SCAN0 gives wurtzite BeS [P63mc, no. 186] ((11-20)-plane biaxial strain: -0.75%) a volume per atom of 14 Å^3/atom. HSE predicts that V2CSn MAX phase (remark: doubtful: it includes the strain energy of another functional's geometry) has a formation enthalpy of -0.4 eV/atom. GGA-PBEsol predicts that TaWInC [P-6m2, no. 187] has a c33 of 307.2 GPa, a c44 of 108.5 GPa, an isotropic Poisson ratio (VRH) of 0.285, a longitudinal acoustic velocity (polycrystalline average) of 4.849 km s⁻¹, a polycrystalline transverse sound velocity of 2.657 km s⁻¹ and a θD from the mean sound velocity of 358.6 K. r²SCAN predicts that Na2CdZrO4 [I-4, no. 82] (remark: doubtful) has a mh* (harmonic average over directions) of 2.277 m_0. GGA-PBEsol predicts that Ag2HgGeSe4 [I-4] has a c44 of 19.88 GPa, an isotropic Poisson ratio (VRH) of 0.381, a longitudinal acoustic velocity (polycrystalline average) of 3.414 km s⁻¹, a polycrystalline transverse sound velocity of 1.497 km s⁻¹ and a θD from the mean sound velocity of 170.2 K. GGA-PBEsol predicts that Cd3HgSeTe3 [Amm2, no. 38] has a θD from the mean sound velocity of 162.9 K. DFT-LDA gives ZrAuIn [F-43m] (-1.5% biaxial strain in the (111) plane) a volume per atom of 21 Å^3/atom. optB86b-vdW gives MgZnCdGe3As6 [P1, no. 1] a mean density of states in a window of roughly ±0.4 eV centred on EF of 0.172 states/eV per atom. rev-vdW-DF2 predicts that YNbO4 [P2/c] (at 5 GPa) has a theoretical energy gap of 3.3 eV. As measured, YNbO4 (C2/c) at ambient pressure has an optical gap of 4.3 eV (luminescence excitation spectrum). WC predicts that Mg5CdPt4Au2 [I4/mmm, no. 139] has a mean density of states in a window of roughly ±0.4 eV centred on EF of 0.261 states/eV per atom. HSE predicts that Pb3W2N6 [I4/mmm, no. 139] has a theoretical energy gap of 0.0 eV. GGA-PBEsol predicts that CsK2BiF6 [R3, no. 146] has a Voigt–Reuss–Hill shear modulus of 10.15 GPa, a Young's modulus (Voigt–Reuss–Hill average) of 26.87 GPa, a c11 of 44.81 GPa, a c12 of 24.42 GPa, a c13 of 18.52 GPa and a c33 of 27.36 GPa. MACE-MPA-0 (machine-learned potential) gives In3GaNAs3 [R3m, no. 160] a volume per atom of 25 Å^3/atom. RPA@r²SCAN gives CsScS2 [R-3m, no. 166] a formation enthalpy of -2.1 eV/atom. HSE gives WPt [Pmma, no. 51] (remark: without LO-TO splitting) a highest optical phonon frequency at Γ of 193 cm^-1. r²SCAN gives Ca4Mg2SbAsBi2 [Cm, no. 8] a ρ of 4.683 g/cc, a mean distance to the closest neighbouring atom of 2.949 Å, a lattice parameter a of 17.54 Å, a b-axis lattice constant of 4.610 Å, a unit-cell parameter c of 7.224 Å and a lattice parameter β (conventional cell) of 90.29 deg. HISS gives Gd2Co2Si3Ge3 [C2, no. 5] a volume per atom of 16 Å^3/atom. HSE gives Ba2LaRuO6 [P-1, no. 2] (remark: not the ground state) a lowest optical-branch frequency at the BZ center (negative for an imaginary mode) of 43.47 cm^-1. r²SCAN predicts that Mo2Rh3Ni [P-6m2, no. 187] (remark: doubtful) has a lowest optical-branch frequency at the BZ center (negative for an imaginary mode) of 68.33 cm^-1. GGA-PBEsol gives zinc-blende GaSb [F-43m] a volume per atom of 29 Å^3/atom. DFT-LDA gives Ga4PAs2Sb [P-42m, no. 111] a lowest optical-branch frequency at the BZ center (negative for an imaginary mode) of 66.88 cm^-1. PBEsol+DMFT predicts that MoCoPt2 [Cmcm, no. 63] has a largest long-lived d-shell local moment in the paramagnetic state of 0.668 μB, an instantaneous d-shell moment (maximum over sites) of 1.812 μB and a mass enhancement m*/m of 1.603. revTPSS predicts that Ga5AlAs2Sb4 [P3m1] (remark: doubtful: it includes the strain energy of another functional's geometry) has a formation enthalpy of -0.1 eV/atom. DFT-LDA gives Ru2W3C2N3 [P-6m2, no. 187] (keeping the Nb2W3C2N3 lattice) a theoretical energy gap of 0.0 eV.